Simulation summary

Ba3Hg10In in No. 71, r2SCAN-optimized geometry with lattice parameters a < b < c | LAK + Boltzmann transport with a constant mean free path (remark: not checked against measurements) | three-axis-averaged transverse orbital Δρ/ρ(0) at Bℓ = 100 T nm (ℓ the mean free path): 6.0 % | three-axis-averaged transverse orbital Δρ/ρ(0) at Bℓ = 1000 T nm (ℓ the mean free path): 130 % | three-axis-averaged longitudinal orbital magnetoresistance at Bλ = 100 T·nm: 3.3 % | three-axis-averaged longitudinal orbital magnetoresistance at Bλ = 1000 T·nm: 40 %
interface joining the (111) face of fcc rhodium to the (010) face of MnP-type NiSi, bottom-up sequence, lattice matching 23:5 (surface cells), largest strain 0.4%, in-plane rotation of close-packed rows 3° per successive crystal | RPBE (remark: the same calculation in r2SCAN missed its lab check; an idealized interface; a lower structure may exist) | W_a for NiSi over Rh: 3.36 J/m2